Calculated properties

1. formation of COOH* and H* from HCOOH* on the Ru(0001) slab with EtCp preadsorbed at a surface density of 1.3 nm⁻², 1.59 nm² surface supercell: harmonic transition-state theory on RPBE//rev-vdW-DF2 log10 of the forward rate constant in s⁻¹ (200 °C) 7.9, log10 of the forward rate constant in s⁻¹ (300 °C) 8.7, log10 of the forward rate constant in s⁻¹ (400 °C) 9.2, log10 of the backward rate constant in s⁻¹ (300 °C, per site at unit coverages) 4.3